Calculated properties

crystal, space group, system, method, remark, result, experiment
Heusler MnCo2Si, -, ε_biax = +2% in the (111) plane, DFT-r2SCAN, -, "density of states within about 0.2 eV of the Fermi level 0.292 states/eV per atom; mean Fermi velocity 5.518 10⁵ m/s; spin polarisation near the Fermi level 95.55 %; largest spin moment on one atom 3.191 μB; energy relative to the unstrained cell 13.38 meV/atom; mean in-plane stress, positive in tension 9.456 GPa", "unstrained MnCo2Si (L21, Fm-3m): ordered moment = 3.6 μB (for Mn)"
PdIn2, Fm-3m, -, SCAN, -, density of states within about 0.2 eV of the Fermi level 0.361 states/eV per atom; mean Fermi velocity 12.23 10⁵ m/s, -
Cu2HgSnS2Te2, Fmm2, -, r²SCAN+D3(BJ), -, density of states within about 0.2 eV of the Fermi level 0.069 states/eV per atom, -
Y2RePt3Si4, P-4m2, ε_biax = +4.5% in the (001) plane, HISS, -, "density of states within about 0.2 eV of the Fermi level 0.291 states/eV per atom; energy relative to the unstrained cell 57.57 meV/atom; mean in-plane stress, positive in tension 11.75 GPa", -
CrTiSiC3, P3m1, in the WTiSiC3 lattice, WC, -, density of states within about 0.2 eV of the Fermi level 0.335 states/eV per atom; spin polarisation near the Fermi level 49.52 %; largest spin moment on one atom 1.637 μB, -
Zr3MoRu2Si3, Amm2, "-1.5% uniaxial deformation along [001], cell otherwise fixed", DFT-r2SCAN, "doubtful: the average over energy may be far from the value at the Fermi level itself, and can even change the other way", density of states within about 0.2 eV of the Fermi level 0.324 states/eV per atom, -
ScAsTe, P4/nmm, -, r²SCAN+SOC, -, density of states within about 0.2 eV of the Fermi level 0.364 states/eV per atom, -
A15 Ti3Ir, Pm-3n, uniaxial strain ∥ [001]: -1%, DFT (LDA), -, "density of states within about 0.2 eV of the Fermi level 1.348 states/eV per atom; energy relative to the unstrained cell 0.238 meV/atom; uniaxial stress, positive in tension -0.577 GPa", -
TiTa2Mo, Fm-3m, -, DFT-r2SCAN, -, density of states within about 0.2 eV of the Fermi level 1.436 states/eV per atom; mean Fermi velocity 4.540 10⁵ m/s; shear modulus (Hill average) 57.74 GPa; Young's modulus (Hill average) 157.6 GPa; energy relative to the Immm structure 30.53 meV/atom; Poisson's ratio (Hill average) 0.364, -
HfVS3Te, P3m1, +3% biaxial strain in the (0001) plane, DFT-PBEsol, -, density of states within about 0.2 eV of the Fermi level 0.461 states/eV per atom; spin polarisation near the Fermi level 80.33 %; largest spin moment on one atom 1.274 μB, -
Rh5TlAl4, P4/mmm, -, DFT-r2SCAN, -, density of states within about 0.2 eV of the Fermi level 0.257 states/eV per atom, -
ZrRhAl5, P4/mmm, ε_biax = -1.6% in the (100) plane, AM05, -, density of states within about 0.2 eV of the Fermi level 0.321 states/eV per atom, -
CaNiSb2, P4/nmm, -, DFT-HSE06, -, density of states within about 0.2 eV of the Fermi level 0.354 states/eV per atom, -
Sc3GeN, Pm-3m, at 12 GPa, DFT-HSE06, -, density of states within about 0.2 eV of the Fermi level 0.421 states/eV per atom, -
Ni3Au2AgBi2, Amm2, -, DFT-PBEsol, -, density of states within about 0.2 eV of the Fermi level 0.538 states/eV per atom, -
Ta4AuC2Sb, P-6m2, on the lattice of Ta4AuC2As, MS-PBEl, -, density of states within about 0.2 eV of the Fermi level 0.243 states/eV per atom, -
Mg2Sc2Pt3, R-3m, -, DFT-PBEsol, -, density of states within about 0.2 eV of the Fermi level 0.534 states/eV per atom, -
Ga2AlN2P, P3m1, -, r²SCAN+SOC, -, density of states within about 0.2 eV of the Fermi level 0.058 states/eV per atom, -
Pt3Co2, Cmmm, -, DFT-HSE06, -, density of states within about 0.2 eV of the Fermi level 0.316 states/eV per atom; spin polarisation near the Fermi level -14.70 %; largest spin moment on one atom 2.505 μB, -
Co4Ru5, I4/mmm, -1% uniaxial strain along [110], DFT-r2SCAN, -, "density of states within about 0.2 eV of the Fermi level 1.159 states/eV per atom; energy relative to the unstrained cell 1.356 meV/atom; uniaxial stress, positive in tension -3.488 GPa", -
UBiTe, P4/nmm, ε_biax = +3% in the (001) plane, mBEEF, -, density of states within about 0.2 eV of the Fermi level 1.035 states/eV per atom; spin polarisation near the Fermi level 79.56 %; largest spin moment on one atom 2.729 μB, -
ScCoTiSi2, C2/m, -, MS-B86bl, -, density of states within about 0.2 eV of the Fermi level 0.532 states/eV per atom, -
2H-tantalum disulphide, -, -, DFT (LDA), -, density of states within about 0.2 eV of the Fermi level 0.772 states/eV per atom, -
Ni3In, P63/mmc, -, DFT (LDA), -, density of states within about 0.2 eV of the Fermi level 1.274 states/eV per atom; spin polarisation near the Fermi level -22.87 %; largest spin moment on one atom 0.125 μB, -